Crystal & Symmetry & Case & Functional & Remark & Result \\
\hline
K3Nb3O6(BO3)2 & P-62m & (10-11) slab, top layer half a layer of NbO, then K, from the bulk band edges & r2SCAN & - & electron affinity 3.17 eV \\
indium(III) phosphide & - & diffusion of phosphorus-site arsenic via phosphorus vacancies, zinc-blende, q = -1 & RPA+ on r²SCAN's orbitals & this method missed its lab check & migration barrier (in all three dimensions) 2.11 eV \\
AgV3O8 & P21/m & (001) slab, top layer Ag, then O, from the bulk band edges & r2SCAN & - & ionization potential 6.41 eV \\
Nb2Ir2InSb & I-42d & (110) slab, top layer Nb2Ir2InSb, then Nb2Ir2InSb, from the bulk band edges & HSE06 & - & electron affinity 3.52 eV \\
CaV3O7 & Pnma & (100) surface, ending in Ca over 2 O, O and 2 V, from the bulk band edges & HSE06 & - & ionization potential 4.28 eV \\
LaAs2 & P21/c & (12-1) surface, ending in La over LaAs3 & r²SCAN+rVV10 & - & computed gap at face 0.00 eV \\
La4Si2O7S3 & I41/amd & Al on Si's site, in the growth that favours it most & r²SCAN with HSE06 band edges & further charges may be stable & formation energy with Fermi level at valence band top (charge -1) 1.29 eV \\
AgBiF4 & I41/amd & (101) slab, top layer half a layer of F, then Ag, from the bulk band edges & HSE06 & - & electron affinity 2.72 eV \\